compound & symmetry & case & theory & result \\
\hline
ordered Ge$_{0.875}$Si$_{0.125}$ & C2/m, monoclinic & (001) in-plane biaxial strain of +0.5% & PBEsol & first-shell Ge bond distance (max.) 2.475 Å; ε$_⊥$ (normal to the (001) plane) -0.234 % \\
ordered Sn$_{0.5}$Ge$_{0.5}$O$_2$ & Pmn2$_1$, orthorhombic & (010) in-plane biaxial strain of -1% & PBE & first-shell Ge bond distance (max.) 1.968 Å; ε$_⊥$ (normal to the (010) plane) 1.186 % \\
SnGe$_3$Si$_2$N$_8$ & Pm, monoclinic & (010) in-plane biaxial strain of +0.5% & PBE & first-shell Ge bond distance (max.) 1.896 Å; ε$_⊥$ (normal to the (010) plane) -0.197 % \\
Ge$_4$SSe$_2$Te & Pm, monoclinic & +3% [010] uniaxial strain & rev-vdW-DF2 & first-shell Ge bond distance (max.) 2.790 Å; mean transverse normal strain -1.178 % \\
TiPtSiGe & Pmn2$_1$, orthorhombic & - & r2SCAN & first-shell Ge bond distance (max.) 2.684 Å \\
Pt$_3$NiGeSi$_3$ & Pm, monoclinic & -1% [100] uniaxial strain & PBEsol & first-shell Ge bond distance (max.) 2.773 Å; mean transverse normal strain 0.338 % \\
RuNiGeSi & Pmn21 & - & r2SCAN & first-shell Ge bond distance (max.) 2.711 Å \\
PtNi$_3$Ge$_4$ & Pm, monoclinic & (001) in-plane biaxial strain of +1.5% & PBE & first-shell Ge bond distance (max.) 2.915 Å; ε$_⊥$ (normal to the (001) plane) -1.695 % \\